Task: estimate the r2SCAN result for the (011̄2) face of rhombohedral Co4 Ga3 Ge1 (space group #146).
Answer: γ_surf 1.71 J m-2

Task: estimate the r2SCAN result for the (100) face of triclinic Ti1 V5 (space group #2).
Answer: γ_surf 2.35 J m-2

Task: estimate the r2SCAN result for the (011̄5) face of rhombohedral Ca3 Mg1 Te4 (space group #166).
Answer: γ_surf 0.41 J m-2

Task: estimate the r2SCAN result for the (001) face of tetragonal La4 O1 Zn2 (space group #139).
Answer: γ_surf 0.76 J m-2

Task: estimate the r2SCAN result for the (112̄0) face of hexagonal Ge1 N1 Na1 (space group #186).
Answer: γ_surf 0.78 J m-2

Task: estimate the r2SCAN result for the (113) face of tetragonal Ge1 In2 Se1 (space group #115).
Answer: γ_surf 0.54 J m-2

Q: What does r2SCAN give for the (001) face of orthorhombic Al4 Co1 Gd1 (space group #51)?
A: The γ_surf is 1.40 J m-2.

Q: What does r2SCAN give for the (101̄2) face of trigonal Cd1 Mg2 O3 (space group #164)?
A: The γ_surf is 0.88 J m-2.

Q: What does r2SCAN+rVV10 give for the (110) face of tetragonal Br1 H4 P1 (space group #129)?
A: The γ_surf is 0.40 J m-2.

Task: estimate the r2SCAN result for the (0001) surface of Y5Ir3 (space group P63/mcm).
Answer: γ_surf 1.01 J m-2

Q: What does LDA give for the (110) face of orthorhombic Ba1 In1 Pd2 (space group #62) (remark: perhaps lowered by a distortion)?
A: The γ_surf is 0.83 J m-2.

Q: What does r2SCAN give for the (0001) face of hexagonal B6 Hf1 Ta2 (space group #191)?
A: The γ_surf is 2.92 J m-2.